formula & symmetry & functional & Ge NQCC (absolute value) [MHz] & Ge NQR frequency ν_NQR (highest line) [MHz] \\
\hline
Sr2Rh4Sn3Ge & P-4m2, tetragonal & r2SCAN meta-GGA & 26.8 & 4.47 \\